First-principles data

| Formula | Symmetry | Case | Method | Result |
|---|---|---|---|---|
| TiTaSiGe | Pmmm | - | MACE-MPA-0 (machine-learned potential) | V/N 16 Å³/atom |
| IrCu | P4/mmm | - | PET-OMat-S (machine-learned potential) | V/N 13 Å³/atom |
| Pb3Zn2SeTe4 | C2/m | +1.6% uniaxial strain along [100] | PET-MAD-S 1.6 (machine-learned potential) | V/N 33 Å³/atom |
| WMoSeS2Te | - | atomically thin sheet, -0.8% uniaxial strain along a shortest lattice vector | HSE06@PBE | calculated band gap 2.0 eV |
| SnGe | F-43m | - | SevenNet-0 (machine-learned potential) | V/N 30 Å³/atom |
| AlTaO4 | Cmc2_1 | +2.25% biaxial strain in the (001) plane | HSE06@PBE | calculated band gap 4.6 eV |
| 3R-MoSSe | R3m | +1% uniaxial strain along [11-20] | PBE+D3(BJ) | hole effective mass mh* harmonically averaged over directions 0.742 m0; E_strained − E_unstrained 1.003 meV/atom; uniaxial stress (+ tensile, − compressive) 1.852 GPa |
| Zn3PAs | Pmm2 | - | PBEsol | density of states within about 0.2 eV of the Fermi energy 0.116 states/eV per atom |